Simulation summary

1. Ga2O3 in the amorphous state, Ga atom (bonded to 5 O; 3.93 Å from the defect) at interstitial H (charge -1; as H on metal; nearest metals Ga at 1.6 Å, Ga at 2.3 Å, Ga at 3.0 Å, Ga at 3.1 Å and Ga at 3.2 Å): HSE06 on r2SCAN geometries (remark: such values missed their lab check; a learned potential made the glass; usually not the lowest form at this charge) ⁷¹Ga QCC (C_Q) -25.6 MHz
2. amorphous In-Ga oxide (In:Ga = 1:2), Ga atom (bonded to 4 O at 1.86 to 1.94 Å), defect-free, quenched sample 6: HSE06 on r2SCAN geometries (remark: such values missed their lab check; a learned potential made the glass) ⁷¹Ga QCC (C_Q) 15.9 MHz
3. amorphous indium gallium zinc oxide with an atomic ratio of In:Ga:Zn = 1:4:1, Ga atom (bonded to 4 O; 3.56 Å from the defect) at an O vacancy holding one H (charge -1; as H on metal; the missing O was bonded to 3 Ga; nearest metals Ga at 1.7 Å, Ga at 1.7 Å, Ga at 1.7 Å, Ga at 3.5 Å and Ga at 3.7 Å): LAK on r2SCAN geometries (remark: such values missed their lab check; a learned potential made the glass; metals trap two of the electrons, and in HSE06 such forms are almost never as stable as charge +1) ⁷¹Ga QCC (C_Q) -16.4 MHz
4. amorphous In-Ga-O with In:Ga = 1:5, Ga atom (bonded to 4 O; to 5 O without the defect; 3.33 Å from the defect) at interstitial H (charge +1; as a hydroxyl; nearest metals Ga at 2.5 Å, In at 2.6 Å, Ga at 2.6 Å, Ga at 2.7 Å and In at 2.8 Å): r²SCAN (remark: such values missed their lab check; a learned potential made the glass; the sign means little, as η is near 1) ⁷¹Ga QCC (C_Q) 20.9 MHz, η_Q 0.99
5. amorphous Ga-Zn-O with Ga:Zn = 1:1, Ga atom (bonded to 4 O; 3.32 Å from the defect) at an O vacancy with one H 2.5 Å away (charge -1; as H on metal; the missing O was bonded to 1 Ga and 2 Zn; the metals nearest to the vacant site are Ga at 1.6 Å, Zn at 1.7 Å, Zn at 2.2 Å, Ga at 2.9 Å and Ga at 3.3 Å): r²SCAN (remark: such values missed their lab check; a learned potential made the glass; metals trap two of the electrons) ⁷¹Ga QCC (C_Q) -13.2 MHz, η_Q 0.73
6. amorphous In-Ga-Zn oxide (In:Ga:Zn = 3:2:1), Ga atom (bonded to 4 O; 3.04 Å from the defect) at an O vacancy (charge +2; the missing O was bonded to 1 In, 2 Ga and 1 Zn; nearest metals In at 2.3 Å, Ga at 2.3 Å, Ga at 2.4 Å, Zn at 2.9 Å and Ga at 3.0 Å): r²SCAN (remark: such values missed their lab check; a learned potential made the glass) ⁷¹Ga QCC (C_Q) 8.9 MHz, η_Q 0.50
7. amorphous In-Ga-Zn oxide (In:Ga:Zn = 1:3:2), Ga atom (bonded to 5 O at 1.84 to 2.08 Å), defect-free, quenched sample 6: r²SCAN (remark: such values missed their lab check; a learned potential made the glass) ⁷¹Ga QCC (C_Q) -19.7 MHz, η_Q 0.56
8. amorphous Ga-Zn-O with Ga:Zn = 5:1, Ga atom (bonded to 4 O at 1.83 to 1.91 Å), pristine, quenched model 3: r²SCAN (remark: such values missed their lab check; a learned potential made the glass) ⁷¹Ga QCC (C_Q) 20.3 MHz, η_Q 0.75
9. amorphous Ga-Zn-O with Ga:Zn = 2:1, Ga atom (bonded to 5 O at 1.91 to 2.02 Å), pristine, quenched model 6: HSE06 on r2SCAN geometries (remark: such values missed their lab check; a learned potential made the glass) ⁷¹Ga QCC (C_Q) 25.9 MHz
10. amorphous indium gallium zinc oxide with an atomic ratio of In:Ga:Zn = 4:1:1, Ga atom (bonded to 5 O at 1.88 to 2.22 Å), pristine, quenched model 5: HSE06 on r2SCAN geometries (remark: such values missed their lab check; a learned potential made the glass) ⁷¹Ga QCC (C_Q) -11.3 MHz
11. InGaZnO4 in the amorphous state, Ga atom (bonded to 5 O; 3.56 Å from the defect) at an O vacancy holding one H (charge -1; as H on metal; the missing O was bonded to 2 In and 1 Zn; nearest metals In at 1.8 Å, In at 1.9 Å, Zn at 2.2 Å, Ga at 2.8 Å and Ga at 3.0 Å): r²SCAN (remark: such values missed their lab check; a learned potential made the glass; the structure isn't a minimum in HSE06; it may ionize in a larger cell; metals trap two of the electrons, and in HSE06 such forms are almost never as stable as charge +1) ⁷¹Ga QCC (C_Q) 13.9 MHz, η_Q 0.74
12. amorphous indium gallium zinc oxide with an atomic ratio of In:Ga:Zn = 2:3:1, Ga atom (bonded to 4 O; 2.73 Å from the defect) at interstitial H (charge -1; as H on metal; nearest metals Ga at 1.6 Å, Ga at 2.3 Å, Ga at 2.5 Å, Ga at 2.7 Å and Ga at 3.0 Å): r²SCAN (remark: such values missed their lab check; a learned potential made the glass; usually not the lowest form at this charge; the sign means little, as η is near 1) ⁷¹Ga QCC (C_Q) 20.6 MHz, η_Q 0.92